Calculated properties

Calculations on ThSeF<sub>2</sub> (space group #59) with DFT (r2SCAN) (remark: doubtful) yield a m<sub>e</sub>* of 2.92 mₑ.
With DFT-PBEsol, we obtain for TlAlW2O8 (space group P-3m1) (remark: doubtful) a m<sub>e</sub>* of 3.05 mₑ.
Calculations on BiNS2F6 (space group Cmmm) with DFT (LDA) (remark: doubtful: it relaxed to a cell whose proportions differ from the given one's by over 8%) yield a m<sub>e</sub>* of 1.21 mₑ.
With rev-vdW-DF2, we obtain for HfH<sub>2</sub>Se<sub>2</sub> (space group #12) (remark: doubtful) a m<sub>e</sub>* of 0.44 mₑ.